Relaxed structures from a DFT study of Si on Sb's site at the Ga core of the 90° Shockley partial in GaSb (F-43m)

They can include metastable forms and reference structures, such as a clean host or a free molecule. Learned potentials proposed many of the starting structures, and made any amorphous part.

The defect in the dipole's cell (Ga288Sb287Si, charge +1), relaxed in r2SCAN:
576
Lattice="21.2393 -21.3152 0.0118 23.7565 21.3152 -0.032 0 0 17.3492" pbc="T T T"
Sb 24.488 -14.668 0.002
Sb 16.972 -14.637 0.008
Ga 19.482 -13.75 0.011
Ga 26.949 -13.72 0.002
Sb 11.879 -11.09 0.019
Sb 19.442 -11.088 0.008
Sb 26.914 -11.078 0.001
Ga 21.951 -10.209 0.004
Sb 29.424 -7.571 -0.005
Sb 21.982 -7.548 0.005
Ga 24.489 -6.658 0.002
Ga 31.915 -6.708 0.016
Ga 9.301 -6.587 0.004
Ga 16.98 -6.645 -0.002
Sb 31.964 -4.056 0.016
Sb 24.607 -3.996 0.001
Ga 4.158 -3.091 0.009
Ga 19.649 -3.109 -0.001
Ga 27.118 -3.101 -0.006
Sb 20.001 -0.46 -0.003
Sb 3.824 -0.432 0.049
Ga 1.271 0.452 0.011
Sb 22.854 3.105 -0.004
Sb 38.351 3.062 0.003
Sb 15.512 3.219 0.002
Ga 17.989 4.048 0
Ga 25.379 4.012 -0.006
Ga 40.848 4.019 -0.013
Sb 33.097 6.607 0.022
Sb 18.064 6.683 0.005
Sb 25.501 6.672 -0.003
Ga 35.627 7.529 -0.007
Ga 20.549 7.564 -0.003
Ga 28.024 7.553 0
Sb 13.117 10.169 -0.015
Sb 20.576 10.212 0.001
Sb 28.066 10.22 -0.003
Ga 15.604 11.036 0.026
Ga 23.064 11.112 -0.008
Ga 30.583 11.108 0.009
Sb 23.028 13.77 -0.011
Sb 30.559 13.782 -0.009
Ga 18.053 14.569 -0.016
Ga 25.523 14.665 -0.015
Sb 25.415 17.325 -0.019
Ga 20.403 18.181 -0.018
Ga 33.073 3.913 0.067
Sb 15.58 13.675 0.066
Ga 34.464 -3.263 0.187
Ga 14.917 0.658 0.324
Sb 34.987 -0.683 0.695
Ga 12.62 0.642 1.345
Sb 37.627 -0.66 1.916
Sb 13.224 -3.861 2.001
Sb 11.868 3.142 2.029
Sb 28.181 -14.632 2.15
Sb 30.623 -11.11 2.147
Ga 13.171 -6.549 2.094
Ga 15.849 -3.05 2.141
Sb 31.102 -0.501 2.119
Sb 23.723 -0.445 2.147
Ga 26.275 0.459 2.09
Ga 42.528 0.473 2.129
Ga 7.032 4.041 2.105
Ga 14.283 4.134 2.134
Ga 9.412 7.574 2.101
Sb 21.654 17.292 2.149
Ga 24.126 18.197 2.144
Sb 23.798 20.858 2.139
Sb 18.391 -18.193 2.174
Ga 20.884 -17.295 2.176
Sb 20.75 -14.642 2.174
Ga 15.656 -13.792 2.177
Ga 23.246 -13.764 2.166
Sb 15.649 -11.104 2.169
Sb 23.198 -11.106 2.168
Ga 33.122 -10.295 2.16
Ga 10.62 -10.15 2.188
Ga 18.174 -10.208 2.178
Ga 25.685 -10.206 2.173
Sb 33.111 -7.668 2.165
Sb 25.711 -7.553 2.17
Sb 18.209 -7.535 2.184
Sb 10.629 -7.45 2.169
Ga 20.737 -6.66 2.176
Ga 28.206 -6.679 2.161
Sb 5.459 -3.96 2.189
Sb 20.862 -3.996 2.181
Sb 28.3 -4.021 2.162
Ga 38.003 -3.275 2.167
Ga 30.794 -3.16 2.187
Ga 23.388 -3.096 2.167
Ga 7.974 -3.018 2.215
Sb 16.393 -0.431 2.233
Ga 5.078 0.441 2.238
Ga 18.889 0.447 2.195
Sb 4.591 3.089 2.169
Sb 19.147 3.102 2.171
Sb 26.636 3.107 2.15
Ga 36.935 3.862 2.165
Ga 21.643 4 2.167
Ga 29.207 3.97 2.158
Sb 29.295 6.646 2.161
Sb 36.883 6.572 2.154
Sb 14.346 6.746 2.17
Sb 21.762 6.657 2.166
Ga 31.84 7.51 2.203
Ga 16.843 7.553 2.174
Ga 24.261 7.563 2.165
Sb 16.851 10.187 2.189
Sb 24.305 10.224 2.165
Sb 31.868 10.207 2.176
Ga 19.33 11.084 2.17
Ga 26.811 11.119 2.163
Sb 19.291 13.732 2.168
Sb 26.79 13.784 2.159
Ga 21.767 14.638 2.159
Ga 29.3 14.689 2.164
Ga 35.585 -6.82 2.275
Sb 34.288 3.01 2.29
Sb 35.558 -4.188 2.375
Sb 7.672 -0.354 2.376
Ga 33.548 0.443 2.611
Sb 12.67 -0.386 3.879
Ga 12.07 -2.984 4.224
Sb 41.236 -0.463 4.237
Ga 29.869 0.446 4.24
Ga 38.659 0.454 4.196
Ga 10.668 4.095 4.227
Sb 22.125 -18.204 4.348
Ga 24.604 -17.307 4.346
Sb 24.475 -14.659 4.342
Sb 16.969 -14.649 4.341
Ga 19.481 -13.761 4.341
Ga 26.955 -13.775 4.334
Sb 11.879 -11.101 4.35
Sb 19.444 -11.1 4.34
Sb 26.902 -11.127 4.335
Ga 29.385 -10.262 4.321
Ga 14.392 -10.158 4.328
Ga 21.953 -10.219 4.338
Sb 21.986 -7.558 4.337
Sb 29.378 -7.627 4.33
Sb 14.409 -7.465 4.301
Ga 31.878 -6.856 4.333
Ga 24.487 -6.659 4.336
Sb 31.879 -4.238 4.331
Sb 24.605 -4.002 4.332
Ga 4.121 -3.12 4.347
Ga 19.617 -3.088 4.347
Ga 27.11 -3.111 4.328
Sb 3.754 -0.462 4.348
Sb 27.38 -0.455 4.301
Ga 1.248 0.458 4.324
Sb 15.436 3.099 4.28
Sb 22.867 3.105 4.331
Sb 38.321 3.098 4.317
Sb 8.195 3.222 4.317
Ga 17.922 3.982 4.334
Ga 25.393 4.006 4.322
Ga 40.845 4.006 4.304
Sb 18.034 6.636 4.342
Sb 10.65 6.726 4.258
Sb 25.515 6.672 4.327
Ga 20.523 7.531 4.333
Ga 35.627 7.513 4.332
Ga 13.125 7.59 4.338
Ga 28.038 7.564 4.325
Sb 13.115 10.214 4.341
Sb 20.56 10.184 4.333
Sb 28.088 10.238 4.326
Ga 23.047 11.093 4.333
Ga 30.611 11.147 4.335
Sb 23.012 13.751 4.329
Sb 30.621 13.836 4.325
Ga 18.054 14.593 4.346
Ga 25.504 14.643 4.324
Sb 25.386 17.3 4.316
Ga 20.41 18.199 4.312
Ga 16.955 -6.61 4.35
Ga 9.389 -6.497 4.354
Sb 39.216 -4.074 4.361
Sb 17.044 -3.937 4.359
Sb 9.407 -3.787 4.354
Sb 19.981 -0.441 4.415
Ga 15.153 0.428 4.39
Ga 22.532 0.453 4.354
Sb 30.434 3.063 4.355
Sb 33.091 6.597 4.404
Ga 15.617 11.026 4.366
Sb 15.601 13.654 4.405
Ga 34.288 -3.292 4.541
Ga 33.056 3.9 4.464
Ga 8.776 0.653 4.658
Sb 33.801 -0.697 5.066
Ga 11.056 0.64 5.683
Sb 31.147 -0.673 6.26
Sb 37.672 -0.505 6.431
Ga 42.492 0.457 6.416
Sb 11.819 3.126 6.375
Ga 9.423 7.566 6.445
Sb 18.36 -18.204 6.512
Ga 20.859 -17.307 6.515
Sb 20.736 -14.651 6.516
Sb 28.181 -14.618 6.521
Ga 23.233 -13.77 6.514
Ga 15.703 -13.741 6.509
Sb 15.672 -11.07 6.494
Sb 23.186 -11.113 6.512
Sb 30.627 -11.11 6.489
Ga 33.115 -10.26 6.522
Ga 10.623 -10.166 6.521
Ga 18.194 -10.196 6.507
Ga 25.677 -10.226 6.503
Sb 25.694 -7.575 6.506
Sb 33.108 -7.632 6.53
Sb 10.633 -7.47 6.52
Sb 18.227 -7.534 6.502
Ga 20.751 -6.66 6.505
Ga 28.188 -6.718 6.502
Ga 13.168 -6.555 6.491
Sb 28.251 -4.072 6.504
Sb 5.429 -4 6.508
Sb 20.875 -4 6.501
Sb 13.215 -3.863 6.478
Ga 30.74 -3.275 6.479
Ga 37.962 -3.171 6.508
Ga 23.4 -3.101 6.503
Ga 7.928 -3.049 6.505
Sb 23.743 -0.452 6.513
Ga 4.856 0.451 6.548
Ga 26.253 0.477 6.492
Sb 4.589 3.112 6.507
Sb 19.125 3.089 6.506
Sb 26.616 3.121 6.501
Ga 14.302 3.998 6.465
Ga 21.635 3.986 6.496
Ga 29.167 4.006 6.494
Ga 37.041 3.992 6.525
Ga 7.04 4.061 6.517
Sb 14.327 6.647 6.486
Sb 21.756 6.648 6.502
Sb 29.28 6.67 6.504
Sb 36.949 6.661 6.501
Ga 16.814 7.52 6.511
Ga 24.259 7.547 6.496
Ga 31.817 7.547 6.54
Sb 16.84 10.162 6.532
Sb 24.301 10.208 6.499
Sb 31.859 10.228 6.513
Ga 19.324 11.055 6.503
Ga 26.807 11.098 6.496
Sb 19.298 13.702 6.499
Sb 26.777 13.762 6.491
Ga 21.763 14.642 6.495
Ga 29.285 14.654 6.489
Sb 21.655 17.301 6.486
Ga 24.129 18.204 6.485
Sb 23.798 20.867 6.46
Ga 35.595 -6.807 6.579
Sb 35.566 -4.175 6.648
Ga 15.809 -3.014 6.552
Sb 7.337 -0.432 6.606
Ga 18.675 0.448 6.578
Sb 34.521 3.062 6.634
Sb 16.074 -0.355 6.731
Ga 35.243 0.489 6.942
Sb 11.053 -0.417 8.199
Ga 30.134 0.45 8.542
Sb 14.441 -7.511 8.641
Ga 11.717 -3.009 8.552
Sb 27.547 -0.458 8.593
Sb 41.393 -0.467 8.627
Ga 38.908 0.436 8.553
Sb 30.472 3.093 8.635
Ga 10.683 4.077 8.557
Sb 10.641 6.706 8.613
Sb 22.12 -18.208 8.685
Ga 24.6 -17.312 8.689
Sb 24.484 -14.656 8.683
Sb 16.972 -14.637 8.684
Ga 19.482 -13.75 8.687
Ga 26.952 -13.727 8.68
Sb 11.879 -11.09 8.697
Sb 19.442 -11.087 8.683
Sb 26.916 -11.084 8.676
Ga 14.403 -10.19 8.668
Ga 21.952 -10.209 8.681
Ga 29.409 -10.22 8.659
Sb 29.425 -7.572 8.671
Sb 21.982 -7.548 8.681
Ga 24.489 -6.658 8.676
Ga 31.916 -6.708 8.691
Ga 9.307 -6.617 8.689
Ga 16.98 -6.646 8.675
Sb 31.964 -4.056 8.69
Sb 39.207 -4.103 8.653
Sb 9.212 -3.952 8.693
Sb 17.099 -3.984 8.671
Sb 24.607 -3.996 8.676
Ga 4.151 -3.106 8.692
Ga 19.65 -3.11 8.676
Ga 27.118 -3.1 8.668
Sb 20 -0.461 8.678
Ga 1.23 0.449 8.701
Ga 22.515 0.457 8.66
Sb 8.259 3.107 8.66
Sb 22.854 3.104 8.671
Sb 38.35 3.063 8.679
Sb 15.517 3.226 8.675
Ga 33.074 3.913 8.742
Ga 25.378 4.011 8.669
Ga 40.848 4.019 8.664
Ga 17.994 4.052 8.674
Sb 33.097 6.607 8.697
Sb 18.065 6.685 8.68
Sb 25.5 6.669 8.672
Ga 13.129 7.545 8.651
Ga 28.022 7.55 8.675
Ga 35.627 7.529 8.669
Ga 20.55 7.563 8.672
Sb 13.121 10.175 8.659
Sb 20.574 10.211 8.676
Sb 28.064 10.215 8.672
Ga 15.607 11.04 8.7
Ga 23.061 11.109 8.667
Ga 30.582 11.101 8.685
Sb 15.581 13.677 8.741
Sb 23.023 13.766 8.664
Sb 30.557 13.772 8.669
Ga 18.054 14.571 8.659
Ga 25.517 14.657 8.662
Sb 25.408 17.316 8.654
Ga 20.403 18.182 8.657
Sb 3.769 -0.451 8.762
Ga 8.586 0.43 8.759
Ga 34.464 -3.263 8.862
Ga 14.948 0.663 9.001
Sb 34.988 -0.683 9.369
Ga 12.654 0.659 9.995
Sb 37.627 -0.661 10.592
Sb 13.22 -3.851 10.687
Sb 11.876 3.146 10.698
Sb 28.183 -14.636 10.832
Sb 15.649 -11.104 10.845
Sb 23.199 -11.105 10.846
Sb 30.624 -11.113 10.824
Ga 33.123 -10.296 10.836
Ga 25.686 -10.206 10.846
Sb 33.111 -7.668 10.84
Sb 25.711 -7.553 10.844
Ga 28.206 -6.679 10.836
Ga 13.169 -6.543 10.771
Sb 28.3 -4.021 10.837
Ga 38.003 -3.276 10.842
Ga 23.389 -3.095 10.842
Ga 15.848 -3.048 10.819
Sb 31.102 -0.501 10.794
Sb 23.724 -0.444 10.824
Ga 26.276 0.46 10.766
Ga 42.527 0.472 10.817
Sb 4.594 3.088 10.843
Sb 19.148 3.102 10.846
Sb 26.636 3.108 10.825
Ga 36.934 3.862 10.84
Ga 7.036 4.037 10.812
Ga 21.645 4.001 10.842
Ga 29.207 3.97 10.834
Ga 14.291 4.137 10.811
Sb 29.296 6.646 10.836
Sb 36.883 6.572 10.83
Sb 14.347 6.748 10.846
Sb 21.763 6.657 10.842
Ga 9.414 7.571 10.783
Ga 24.261 7.563 10.84
Sb 24.305 10.224 10.84
Ga 19.33 11.084 10.846
Ga 26.81 11.119 10.838
Sb 19.291 13.732 10.844
Sb 26.789 13.782 10.834
Ga 21.767 14.637 10.835
Ga 29.298 14.687 10.84
Sb 21.653 17.292 10.824
Ga 24.125 18.197 10.822
Sb 23.796 20.857 10.84
Sb 18.39 -18.193 10.853
Ga 20.883 -17.295 10.857
Sb 20.75 -14.642 10.851
Ga 15.656 -13.793 10.853
Ga 23.245 -13.763 10.852
Ga 10.621 -10.15 10.869
Ga 18.174 -10.208 10.854
Sb 18.21 -7.535 10.86
Sb 10.63 -7.45 10.861
Ga 35.586 -6.82 10.949
Ga 20.738 -6.66 10.852
Sb 5.456 -3.964 10.871
Sb 20.863 -3.995 10.858
Ga 30.794 -3.159 10.862
Ga 7.968 -3.021 10.906
Sb 16.391 -0.43 10.924
Ga 5.076 0.44 10.917
Ga 18.887 0.448 10.878
Ga 31.84 7.511 10.879
Ga 16.845 7.554 10.851
Sb 16.851 10.188 10.864
Sb 31.868 10.207 10.853
Sb 35.558 -4.188 11.05
Sb 34.287 3.01 10.965
Sb 7.667 -0.362 11.104
Ga 33.548 0.444 11.285
Sb 12.621 -0.361 12.541
Ga 12.034 -2.969 12.897
Sb 41.231 -0.465 12.918
Ga 29.87 0.447 12.914
Ga 38.655 0.454 12.873
Ga 10.669 4.061 12.912
Sb 10.645 6.701 12.937
Sb 22.134 -18.206 13.024
Ga 24.621 -17.324 13.037
Sb 24.481 -14.67 13.02
Sb 16.969 -14.65 13.016
Ga 19.481 -13.761 13.017
Ga 26.955 -13.77 13.011
Sb 11.88 -11.101 13.028
Sb 19.445 -11.1 13.015
Sb 26.901 -11.124 13.009
Ga 29.385 -10.262 12.996
Ga 14.392 -10.155 13.003
Ga 21.954 -10.218 13.014
Sb 21.987 -7.558 13.013
Sb 29.379 -7.627 13.004
Sb 14.408 -7.461 12.977
Ga 31.879 -6.856 13.008
Ga 24.488 -6.659 13.01
Ga 16.955 -6.609 13.026
Ga 9.384 -6.47 13.038
Sb 31.879 -4.238 13.005
Sb 39.216 -4.075 13.036
Sb 24.606 -4.001 13.006
Sb 17.043 -3.936 13.036
Ga 4.125 -3.107 13.031
Ga 19.616 -3.087 13.022
Ga 27.111 -3.11 13.002
Sb 27.381 -0.454 12.975
Ga 1.284 0.461 13.014
Ga 22.533 0.454 13.031
Sb 15.438 3.101 12.957
Sb 22.868 3.106 13.007
Sb 30.435 3.064 13.03
Sb 38.32 3.097 12.993
Sb 8.193 3.174 13.012
Ga 17.925 3.983 13.009
Ga 25.394 4.008 12.997
Ga 40.845 4.006 12.98
Sb 18.035 6.637 13.018
Sb 25.516 6.674 13.002
Ga 20.525 7.532 13.009
Ga 35.628 7.513 13.009
Ga 13.118 7.579 13.014
Ga 28.039 7.567 13
Sb 13.11 10.206 13.017
Sb 20.562 10.186 13.009
Sb 28.09 10.242 13.002
Ga 15.614 11.021 13.042
Ga 23.049 11.096 13.009
Ga 30.612 11.154 13.011
Sb 23.016 13.754 13.004
Sb 30.623 13.845 13.003
Ga 18.052 14.591 13.021
Ga 25.509 14.65 13.001
Sb 25.392 17.307 12.99
Ga 20.409 18.198 12.988
Sb 9.38 -3.756 13.066
Sb 3.801 -0.448 13.059
Sb 19.982 -0.439 13.094
Ga 15.117 0.434 13.067
Ga 33.056 3.901 13.139
Sb 33.091 6.597 13.079
Sb 15.599 13.651 13.08
Ga 34.288 -3.292 13.216
Ga 8.629 0.584 13.48
Sb 33.8 -0.698 13.74
Ga 10.993 0.618 14.383
Sb 31.147 -0.673 14.935
Sb 13.205 -3.851 15.145
Sb 37.667 -0.506 15.105
Ga 42.499 0.458 15.09
Sb 11.827 3.099 15.06
Ga 14.301 3.997 15.142
Ga 9.424 7.562 15.121
Sb 23.809 20.87 15.135
Sb 18.363 -18.204 15.186
Ga 20.864 -17.308 15.189
Sb 20.738 -14.652 15.19
Sb 28.179 -14.611 15.196
Ga 23.236 -13.774 15.188
Ga 15.703 -13.74 15.183
Sb 15.672 -11.069 15.168
Sb 23.187 -11.116 15.186
Sb 30.628 -11.113 15.163
Ga 33.115 -10.261 15.197
Ga 10.622 -10.159 15.196
Ga 18.194 -10.196 15.181
Ga 25.675 -10.223 15.176
Sb 25.693 -7.573 15.18
Sb 33.107 -7.633 15.204
Sb 10.631 -7.461 15.194
Sb 18.227 -7.534 15.176
Ga 20.751 -6.659 15.179
Ga 28.187 -6.717 15.175
Ga 13.165 -6.545 15.163
Sb 28.251 -4.072 15.178
Sb 5.459 -3.956 15.184
Sb 20.875 -4 15.175
Ga 30.74 -3.275 15.154
Ga 37.961 -3.172 15.183
Ga 23.401 -3.101 15.177
Ga 15.8 -3.01 15.224
Ga 7.906 -2.817 15.187
Sb 23.747 -0.452 15.188
Ga 5.099 0.392 15.214
Ga 26.256 0.478 15.166
Sb 4.615 3.056 15.178
Sb 19.125 3.091 15.182
Sb 26.617 3.122 15.176
Ga 21.636 3.989 15.172
Ga 29.168 4.007 15.169
Ga 37.04 3.991 15.2
Ga 7.043 4.073 15.195
Sb 14.326 6.646 15.163
Sb 21.759 6.652 15.177
Sb 29.281 6.672 15.178
Sb 36.949 6.66 15.175
Ga 16.813 7.52 15.187
Ga 31.817 7.55 15.215
Ga 24.263 7.553 15.171
Sb 16.841 10.162 15.208
Sb 24.307 10.217 15.173
Sb 31.86 10.232 15.188
Ga 19.325 11.056 15.178
Ga 26.815 11.113 15.171
Sb 19.299 13.703 15.174
Sb 26.792 13.781 15.166
Ga 21.765 14.644 15.17
Ga 29.3 14.693 15.164
Sb 21.658 17.304 15.161
Ga 24.133 18.207 15.16
Ga 35.594 -6.808 15.254
Sb 35.565 -4.177 15.323
Si 7.376 -0.422 15.295
Ga 18.665 0.45 15.251
Sb 34.52 3.062 15.308
Sb 16.058 -0.35 15.404
Ga 35.239 0.489 15.618
Sb 11.002 -0.425 16.913
Ga 11.711 -3.005 17.225
Ga 30.135 0.45 17.217
Ga 38.905 0.436 17.224
Ga 10.673 4.054 17.23
Ga 24.618 -17.33 17.343
Ga 14.403 -10.189 17.34
Ga 29.408 -10.219 17.331
Sb 14.441 -7.51 17.31
Sb 39.206 -4.104 17.328
Sb 17.098 -3.983 17.341
Sb 9.189 -3.916 17.326
Sb 27.548 -0.458 17.268
Sb 41.389 -0.468 17.296
Ga 8.456 0.358 17.295
Ga 22.516 0.457 17.331
Sb 8.248 3.072 17.319
Sb 30.472 3.093 17.309
Sb 10.634 6.688 17.287
Ga 13.121 7.538 17.326
Sb 22.128 -18.209 17.355
